ωB97M-V//ωB97X-D3(BJ) gives the gas-phase electron-impact dissociative ionization e + TaCl4I → TaCl4⁺ + I + 2e (remark: not checked against measurements) a 0 K thermochemical threshold energy of 9.18 eV.
ωB97M-V//ωB97X-D3(BJ) predicts that the reaction CrOF(g) + e⁻ → CrF⁺(g) + O⁻(g) + e⁻ (remark: not checked against measurements; unsure, as CCSD(T) disagrees) has a 0 K thermochemical threshold energy of 11.35 eV.
ωB97M-V//ωB97X-D3(BJ) predicts that the reaction AlH3(g) + e⁻ → AlH2⁺(g) + H⁻(g) + e⁻ (remark: not checked against measurements) has a 0 K thermochemical threshold energy of 9.85 eV.
r2SCAN-D4//ωB97X-D3(BJ) gives the gas-phase dissociative electron attachment e⁻ + Ir(hfac) → Ir + hfac⁻ (hfac: hexafluoroacetylacetonato) (remark: not checked against measurements; includes a large, rough spin-orbit shift) a 0 K thermochemical threshold energy of -0.27 eV.
CCSD(T)//ωB97X-D3(BJ) predicts that the gas-phase reaction e + ReOCl → ReO + Cl⁺ + 2e (remark: not checked against measurements; some of this molecule's thresholds have a large triples correction; a ground state's spin is unsure; lacks the spin-orbit correction) has a 0 K thermochemical threshold energy of 17.41 eV.
CCSD(T)//ωB97X-D3(BJ) gives the gas-phase ion-pair formation e⁻ + HfOCl2 → HfCl2⁺ + O⁻ + e⁻ (remark: not checked against measurements) a 0 K thermochemical threshold energy of 13.46 eV.
CCSD(T)//ωB97X-D3(BJ) gives gas-phase NH2⁺ formation via e⁻ + MoO2(NH2)2 → MoO2(NH2) + NH2⁺ + 2e⁻ (remark: not checked against measurements; some of this molecule's thresholds have a large triples correction) a 0 K thermochemical threshold energy of 14.89 eV.
CCSD(T)//ωB97X-D3(BJ) predicts that the gas-phase ion-pair formation e⁻ + ScH(vinyl)2 → ScH(vinyl)⁺ + C2H3⁻ + e⁻ (remark: not checked against measurements) has a 0 K thermochemical threshold energy of 9.15 eV.